At the r²SCAN ΔSCF on r²SCAN+rVV10 geometries level, an F atom (bonded to Mo; one of 3 alike) of intact adsorbed MoF6 on wurtzite ZnO(10-10) bearing 11.9 F per nm² after fluorination (at a coverage of 0.75/nm²) (remark: not checked against measurements; the surface is metastable, as it has a lower form; partly dissociated, with a bond stretched by over 18%; at best metastable, as a reacted form is lower; a bond of the surface opens) shows an initial-state term of ΔE<sub>B</sub>(F 1s) relative to F attached to Mo in MoF<sub>6</sub> gas of -0.23 eV.
At the r²SCAN ΔSCF on r²SCAN+rVV10 geometries level, an F atom (bonded to S; one of 5 alike) of intact adsorbed SF6 on clean monoclinic HfO<sub>2</sub>(001) surface (at a coverage of 0.95/nm²) (remark: not checked against measurements; the surface is metastable, as it has a lower form) shows an initial-state term of ΔE<sub>B</sub>(F 1s) relative to F attached to S in SF<sub>6</sub> gas of 1.04 eV.
At the r²SCAN ΔSCF on r²SCAN+rVV10 geometries level, an F atom (bonded to S, and to Al of the surface) of intact adsorbed SF4 on clean α-Al<sub>2</sub>O<sub>3</sub>(0001) (at a coverage of 0.73/nm²) (remark: not checked against measurements; partly dissociated, with a bond stretched by over 18%; at best metastable, as a reacted form is lower) shows an initial-state part of the F 1s shift (relative to F bonded to S in gaseous SF4, 1.66 Å from its heavy neighbour) of 1.75 eV.